Formula  Symmetry  Case  Theory  Remark  Result  experimental value
Sr$_{3}$PtPd$_{8}$  C2/m, no. 12  Cd atom occupying a Pd lattice site (Cd$_{Pd}$) (7-fold site), 1 of 24 replaced  DFT-PBEsol  -  density of states within about 0.4 eV of the Fermi level 0.608 states/eV per atom  -
1T-SnSe2  P-3m1  -  r²SCAN+D3(BJ)  -  theoretical widest gap near the Fermi level 0.913 eV; theoretical gap between filled and empty levels 0.913 eV  band gap = 1.05 eV (approximate value)
BaIn$_{2}$O$_{4}$  Fd$\bar{3}$m, no. 227  neutral O vacancy (V$_{O}$), supercell size: 28 atoms, reference: pure elements  DFT-PBEsol  -  formation energy 3.79 eV  -
Ti$_{6}$NO  P$\bar{3}$1c, no. 163  -  hybrid DFT (HSE06)  doubtful: it includes the strain energy of another functional's geometry  formation energy -1.28 eV/atom  -
Fe$_{5}$B$_{2}$(100)  Cmmm, no. 65  7.2 Å thick  SevenNet-0 (machine-learned potential)  -  surface energy 2.33 J/m2  -
Pb$_{3}$Si$_{3}$C$_{4}$Ge$_{2}$  Cm, no. 8  -  DFT-PBEsol  -  density of states within about 0.4 eV of the Fermi level 0.262 states/eV per atom  -
CuMn$_{2}$Sn$_{2}$  P2/c, no. 13  Bi atom occupying a Sn lattice site (Bi$_{Sn}$) (6-fold site), 1 of 12 replaced  r²SCAN+rVV10  -  density of states within about 0.4 eV of the Fermi level 0.523 states/eV per atom; spin polarisation near the Fermi level -27.55 %; net spin moment of the cell 39.42 μB; largest spin moment on one atom 3.660 μB  -
NaLiNb$_{2}$Se$_{4}$  P$\bar{3}$m1, no. 164  neutral Nb self-interstitial (Nb$_{i}$), 32-atom simulation cell  DFT (r2SCAN)  -  largest shift of a host atom 2.289 Å  -